- Nb-Fe compound NbFe$_{3}$ (Pm-3m, no. 221): DFT-r2SCAN calculated band gap 0.0 eV
- Mg-Rh-Cu compound Mg$_{5}$Rh$_{6}$Cu (Immm, no. 71), (001)-oriented surface, 6.5 Å thick layer: DFT-HSE06 calculated band gap 0.0 eV
- Pt-Cd-Ag compound PtCd$_{3}$Ag (Cm, no. 8): DFT-PBEsol calculated band gap 0.0 eV
- Ir-Au-Zn compound IrAu$_{2}$Zn$_{5}$ (I4/mmm, no. 139), (100)-oriented surface, 4.0 Å thick layer: DFT-HSE06 calculated band gap 0.0 eV
- Co2TeO3Cl2 (P21/m): rVV10 (remark: doubtful: it relaxed to a cell whose proportions differ from the given one's by over 8%) calculated band gap 0.4 eV
- Ga2I3 (P21/c), (100) surface, 12.8 Å film: DFT-PBEsol calculated band gap 2.1 eV
- NbV2Ga2 (C2/m): HSE03 calculated band gap 0.0 eV
- Ta6V7 (R-3m): HSEsol calculated band gap 0.0 eV
- W-Mo-Ir-Ag compound WMoIrAg, (001)-oriented slab, approximately 10 Å thick, indexed in the ordered unit cell, with Ru on the outermost Mo sites: DFT-PBEsol calculated band gap 0.0 eV
- Nb-Rh compound NbRh (P4/mmm, no. 123), (101)-oriented surface, 9.1 Å thick layer: TM calculated band gap 0.0 eV; vs experimental value: bulk NbRh (L1_0, P4/mmm): band gap 0 eV (a metal, no gap)
- GaAl$_{2}$PSb$_{2}$ (Imm2, no. 44), (100)-oriented surface, 10.5 Å thick layer: MS1 calculated band gap 1.0 eV
- Ti-In compound Ti$_{5}$In$_{4}$, (110)-oriented slab, ~7 Å thick: PBEsol+DMFT calculated band gap 0.0 eV
- Sr5Ca2 (C2/m), (001) surface, 9.1 Å film: r2SCAN+D4 calculated band gap 0.0 eV
- double perovskite Sr$_{2}$CuOsO$_{6}$, (100)-oriented surface, 5.3 Å thick layer: DFT-PBEsol calculated band gap 0.2 eV
- ordered Cd$_{0.5}$Hg$_{0.5}$Te (Pnma, no. 62), (001)-oriented surface, 6.0 Å thick layer: TASK calculated band gap 1.1 eV
- Co-Cu-Al compound Co$_{3}$CuAl$_{2}$ (P4mm, no. 99), (110)-oriented surface, 7.9 Å thick layer: DFT-r2SCAN calculated band gap 0.0 eV
- manganese aluminum silicide (MnAlSi) (I4mm, no. 107), (110)-oriented surface, 10.6 Å thick layer: rVV10 calculated band gap 0.0 eV
- magnesium cadmium telluride (MgCd$_{5}$Te$_{6}$) (Cm, no. 8), (010)-oriented surface, 20.6 Å thick layer: DFT-r2SCAN calculated band gap 1.7 eV
- Ba-Ca-Mg-Bi compound BaCaMg$_{2}$Bi$_{4}$ (Imma, no. 74): DFT-HSE06 calculated band gap 0.0 eV
- Mo2S3Te (Pmc21), sheet, 1 layer: DFT-HSE06 calculated band gap 1.9 eV
- InAl3As3Sb (P3m1), (11-20) surface, 8.3 Å film: N12-SX calculated band gap 2.0 eV
- Ca$_{4}$La$_{2}$As$_{3}$O$_{2}$ (I4/mmm, no. 139), (101)-oriented surface, 8.9 Å thick layer: DFT-HSE06 calculated band gap 0.0 eV
- rubidium strontium tin selenide (Rb$_{2}$SrSn$_{2}$Se$_{4}$) (C2/m, no. 12), (100)-oriented surface, 7.9 Å thick layer: HSE12s calculated band gap 2.0 eV
- yttrium copper silver selenide (Y$_{2}$CuAgSe$_{4}$) (Pm, no. 6): WC calculated band gap 1.1 eV
- Pb2SrCaTe4 (P2/m): r2SCANh calculated band gap 2.3 eV
- Sc-Au-Sn compound ScAuSn (P6$_{3}$mc, no. 186): HSEsol calculated band gap 0.0 eV
- Ti$_{4}$CN$_{2}$ (P1, no. 1): DFT-HSE06 calculated band gap 0.0 eV
- USi2 (I41/amd), (100) surface, 7.7 Å film: HSEsol calculated band gap 0.0 eV
- niobium vanadium sulfide (NbVS$_{5}$) (P2$_{1}$/m, no. 11): HSE06+D3(BJ) calculated band gap 0.0 eV
- Ta-W-Mo compound Ta$_{6}$W$_{5}$Mo (Immm, no. 71), (010)-oriented surface, 13.6 Å thick layer: HISS calculated band gap 0.0 eV
- Gd-Au-In compound GdAu$_{2}$In (Fm-3m, no. 225), (110)-oriented surface, 9.8 Å thick layer: DFT-HSE06 calculated band gap 0.0 eV
- hafnium gallium tin nitride (Hf$_{4}$GaSnN$_{2}$) (P-6m2, no. 187), (11-20)-oriented surface, 4.8 Å thick layer: DFT-HSE06 calculated band gap 0.0 eV